DFT results

[DFT-r2SCAN] In₄Al₃As₄Bi₃ (space group R3m), in the unit cell of In₄Al₃As₄Sb₃: mean density of states in a window of roughly ±0.4 eV centred on EF = 0.078 states/eV per atom
[DFT-PBEsol] FeCo3Pd (space group P-1), +1% uniaxial strain along [010]: mean density of states in a window of roughly ±0.4 eV centred on EF = 1.055 states/eV per atom, spin polarisation in the vicinity of the Fermi level = -57.14 %, maximum spin magnetic moment on a single atom = 2.696 μB, total energy per atom referenced to zero strain = 0.818 meV/atom, uniaxial stress (+ tensile, − compressive) = 2.229 GPa
[BEEF-vdW] RuIr2Co (space group Pmmm), spins parallel: mean density of states in a window of roughly ±0.4 eV centred on EF = 1.195 states/eV per atom, spin polarisation in the vicinity of the Fermi level = -16.07 %, maximum spin magnetic moment on a single atom = 1.381 μB
[DFT-PBEsol] Mo₂Ga₃Si (space group Fdd2): mean density of states in a window of roughly ±0.4 eV centred on EF = 0.394 states/eV per atom
[DFT-r2SCAN] Ti₃NbC₃ (space group Cmcm): mean density of states in a window of roughly ±0.4 eV centred on EF = 0.360 states/eV per atom, polycrystalline shear modulus in the Voigt-Reuss-Hill approximation = 141.6 GPa, VRH Young's modulus = 352.1 GPa, ν_VRH = 0.243, speed of sound (longitudinal, polycrystalline) = 8.683 km s⁻¹, transverse acoustic velocity vT in polycrystalline form = 5.056 km s⁻¹
[DFT-r2SCAN] Mg₄Bi₃SbO₁₄ (space group C2/m): mean density of states in a window of roughly ±0.4 eV centred on EF = 0.193 states/eV per atom
[DFT-PBEsol] V₂PdAuS₄ (space group P3̄m1): mean density of states in a window of roughly ±0.4 eV centred on EF = 0.398 states/eV per atom
[MS-B86bl] Ti2Rh2Co2ZnAl (space group P-4m2), P-4m2 order with 67% unlike pairs: mean density of states in a window of roughly ±0.4 eV centred on EF = 0.593 states/eV per atom
[DFT-PBEsol] Mg3Hg3Se5Te (space group C2/m): mean density of states in a window of roughly ±0.4 eV centred on EF = 0.249 states/eV per atom
[DFT-PBEsol] TiV3Mn8 (space group P-4m2): mean density of states in a window of roughly ±0.4 eV centred on EF = 1.479 states/eV per atom
[BEEF-vdW] ordered MoSe₁.₅Te₀.₅ (space group Cm): mean density of states in a window of roughly ±0.4 eV centred on EF = 0.297 states/eV per atom
[DFT (LDA)] ordered Ba₀.₅Sr₀.₅Co₂P₄ (space group P4/mmm), +1% equibiaxial strain in (001): mean density of states in a window of roughly ±0.4 eV centred on EF = 0.551 states/eV per atom, average of the two in-plane principal stresses (tension taken as positive) = 2.351 GPa
[DFT-PBEsol] CoNiSi₂ (space group Pmn2₁), under +5.4% shear between [010] and [001]: mean density of states in a window of roughly ±0.4 eV centred on EF = 0.421 states/eV per atom, total energy per atom referenced to zero strain = 15.76 meV/atom, τ = 8.034 GPa
[DFT-HSE06] IrNi₃Ag₆Al₂ (space group P3m1): mean density of states in a window of roughly ±0.4 eV centred on EF = 0.346 states/eV per atom
[DFT-r2SCAN] Mn₄Pt₂Pd₂CoNi₃ (space group I4mm): mean density of states in a window of roughly ±0.4 eV centred on EF = 0.620 states/eV per atom, spin polarisation in the vicinity of the Fermi level = -26.34 %, maximum spin magnetic moment on a single atom = 3.879 μB
[DFT-PBEsol] Co₇SnAl₄ (space group P3̄m1): mean density of states in a window of roughly ±0.4 eV centred on EF = 0.891 states/eV per atom, spin polarisation in the vicinity of the Fermi level = -49.09 %, polycrystalline shear modulus in the Voigt-Reuss-Hill approximation = 69.36 GPa, VRH Young's modulus = 183.6 GPa, c11 = 322.8 GPa, c12 = 121.3 GPa
[DFT-r2SCAN] Cr₂Pd₃Pt₃ (space group Fmmm), AFM, alternating (010) planes: mean density of states in a window of roughly ±0.4 eV centred on EF = 1.192 states/eV per atom, maximum spin magnetic moment on a single atom = 3.354 μB
[DFT-PBEsol] Zr₃Si (space group Pm3̄m): mean density of states in a window of roughly ±0.4 eV centred on EF = 1.107 states/eV per atom
[DFT-r2SCAN] TiW₂Mo₄Al (space group R3m), +1% uniaxial strain parallel to [0001]: mean density of states in a window of roughly ±0.4 eV centred on EF = 0.808 states/eV per atom, total energy per atom referenced to zero strain = 1.154 meV/atom, uniaxial stress (+ tensile, − compressive) = 2.560 GPa
[DFT-r2SCAN] Ag₂GeS₃ (space group Cm): mean density of states in a window of roughly ±0.4 eV centred on EF = 0.366 states/eV per atom
[HSEsol] AgAu₇CuSn₂ (space group Cm), -2.25% uniaxial strain parallel to [100]: mean density of states in a window of roughly ±0.4 eV centred on EF = 0.267 states/eV per atom
[vdW-DF-cx] Cd₄Zn₂S₃Se₃ (space group C2/m): mean density of states in a window of roughly ±0.4 eV centred on EF = 0.194 states/eV per atom
[DFT (LDA)] YScTe₄ (space group C2/c): mean density of states in a window of roughly ±0.4 eV centred on EF = 0.345 states/eV per atom
[SG4] Pt₃AuPd₂Cu₆ (space group I4mm) (remark: doubtful: the average over energy may be far from the value at the Fermi level itself, and can even change the other way): mean density of states in a window of roughly ±0.4 eV centred on EF = 0.835 states/eV per atom
[DFT-PBEsol] Ba₂SrZn₃In₉ (space group Fmm2): mean density of states in a window of roughly ±0.4 eV centred on EF = 0.337 states/eV per atom
[DFT-r2SCAN] ordered Ti₂Mo₀.₅W₀.₅SeTe₅ (space group Cm), -2% uniaxial strain parallel to [010]: mean density of states in a window of roughly ±0.4 eV centred on EF = 0.684 states/eV per atom
[DFT-HSE06] TiCr₂AlC₂ (space group P6₃/mmc), -1% uniaxial strain parallel to [0001]: mean density of states in a window of roughly ±0.4 eV centred on EF = 0.260 states/eV per atom, spin polarisation in the vicinity of the Fermi level = 19.50 %, maximum spin magnetic moment on a single atom = 2.125 μB
[r²SCAN-L] Ir₃RuO₈ (space group Immm), +3% uniaxial strain parallel to [100]: mean density of states in a window of roughly ±0.4 eV centred on EF = 0.488 states/eV per atom
[vdW-DF3-opt1] HfZrB (space group P2/m): mean density of states in a window of roughly ±0.4 eV centred on EF = 0.641 states/eV per atom
[v2-sregTM] As₄Al₂NSb₅ (space group Pm), in the unit cell of In₄Al₂NSb₅: mean density of states in a window of roughly ±0.4 eV centred on EF = 0.367 states/eV per atom
[AM05] MoAl₅ (space group P6₃22): mean density of states in a window of roughly ±0.4 eV centred on EF = 0.200 states/eV per atom
[r²SCAN+rVV10] SrMnNiGe₂ (space group C2): mean density of states in a window of roughly ±0.4 eV centred on EF = 0.528 states/eV per atom, spin polarisation in the vicinity of the Fermi level = -4.96 %, maximum spin magnetic moment on a single atom = 3.930 μB, energy per atom referenced to the I4̄m2 atomic arrangement = 22.38 meV/atom